compound	space group	system	method	remark	result
rhombohedral Al7P3As4	R3m, #160	neutral Al on the As site (site 2 of 4), 56-atom supercell, elemental reference states	AM05	doubtful: it includes the strain energy of another functional's geometry	formation energy 3.50 eV
monoclinic GaIn5Se3S3	Cm, #8	two-dimensional (2D) nanosheet, 1 layer thick	optPBE-vdW	-	CBM depth below vacuum 4.66 eV
orthorhombic Ag2CaGeS4(100) surface	I222, #23	13.5 Å thick	r2SCAN	-	ionisation energy 5.84 eV
Ba5Sr4	I4/mmm	-	HISS	-	theoretical band gap Eg 0.00 eV
orthorhombic TiNiSi	Pnma	-	r2SCAN+rVV10	-	mean density of states in a window of roughly ±0.4 eV centred on EF 0.469 states/eV per atom
monoclinic Rb4Hg2O (rubidium mercury oxide)	C2/m, #12	(010) face, 4.2 Å thick	HSE06	-	mean density of states in a window of roughly ±0.2 eV centred on EF 0.543 states/eV per atom
tetragonal Bi2Sb4O8BrCl	I4/mmm, #139	-	SG4	-	V/N 16.2 Å^3/atom
tetragonal Al2PtCo2IrMn2	P-4m2, #115	Ru dopant on an Ir site, substitution level 1/4	r2SCAN	doubtful: it includes the strain energy of another functional's geometry	energy of substitution 1.00 eV